DFT results

gaseous PHF2⁺, doublet, cation of: difluorophosphine
functional: ωB97X-D3(BJ)
P–H interatomic distance: 1.422 Å
distance between the central P atom and a coordinating F atom: 1.511 Å
angle between two P–F bonds: 109 deg
F–P–H angle: 108 deg

gaseous PH(NH2), name: amidohydridophosphorus
functional: ωB97X-D3(BJ)
remark: a structure keeps a stray imaginary mode
distance between the central P atom and a coordinating H atom: 1.419 Å
P–N interatomic distance: 1.690 Å
H–P–N angle: 95 deg

gaseous PH2(NCO)
functional: PBE0-D3(BJ)
distance from the central P to the ligand H atom: 1.421 Å
distance from the central P to the ligand N atom: 1.703 Å
IAO partial charge of the central P atom: 0.40 e
Bader charge of the central P atom: 1.79 e

gaseous PHF2⁻, doublet, anion of: difluorophosphine
functional: ωB97X-D3(BJ)
remark: the ion is at best metastable
P–H interatomic distance: 1.420 Å
distance between the central P atom and a coordinating F atom: 1.817 Å
angle between two P–F bonds: 169 deg
F–P–H angle: 84 deg

gaseous PH2(NEt2)⁺, doublet, cation of: (diethylamino)phosphine
functional: ωB97X-D3(BJ)
distance between the central P atom and a coordinating H atom: 1.411 Å
P–N interatomic distance: 1.670 Å
angle between two P–H bonds: 104 deg
narrowest H–P–N angle: 101 deg
widest angle at phosphorus between P–H and P–N bonds: 102 deg

gaseous PH2(SiH3)⁺, doublet, cation of: (silyl)phosphine
functional: ωB97X-D3(BJ)
distance between the central P atom and a coordinating H atom: 1.402 Å
P–Si interatomic distance: 2.306 Å
angle between two P–H bonds: 107 deg
narrowest H–P–Si angle: 119 deg
widest angle at phosphorus between P–H and P–Si bonds: 120 deg

gaseous PH⁺, doublet, cation of: phosphorus monohydride
functional: ωB97X-D3(BJ)
P–H interatomic distance: 1.428 Å

gaseous PH
functional: PBE0-D3(BJ)
distance from the central P to the ligand H atom: 1.427 Å
IAO partial charge of the central P atom: -0.02 e
Bader charge of the central P atom: 0.52 e

gaseous PHBr2⁺, doublet, cation of: dibromophosphine
functional: ωB97X-D3(BJ)
P–H interatomic distance: 1.409 Å
distance between the central P atom and a coordinating Br atom: 2.099 Å
angle between two P–Br bonds: 115 deg
Br–P–H angle: 109 deg

gaseous PHF2, name: difluorophosphine
functional: ωB97X-D3(BJ)
P–H interatomic distance: 1.428 Å
distance between the central P atom and a coordinating F atom: 1.591 Å
angle between two P–F bonds: 99 deg
narrowest F–P–H angle: 95 deg
widest angle at phosphorus between P–F and P–H bonds: 96 deg

gaseous PH2(OEt)⁺, doublet, cation of: ethoxyphosphine
functional: ωB97X-D3(BJ)
distance between the central P atom and a coordinating H atom: 1.404 Å
P–O interatomic distance: 1.546 Å
angle between two P–H bonds: 110 deg
narrowest H–P–O angle: 106 deg
widest angle at phosphorus between P–H and P–O bonds: 112 deg

gaseous PH2(OiPr)
functional: PBE0-D3(BJ)
distance from the central P to the ligand H atom: 1.432 Å
distance from the central P to the ligand O atom: 1.631 Å
IAO partial charge of the central P atom: 0.49 e
Bader charge of the central P atom: 1.82 e